Computed values

With r²SCANh, we obtain for CoIn8Ga7Sb16 (space group I-42m) a magnetic moment of 0.1 μB per atom.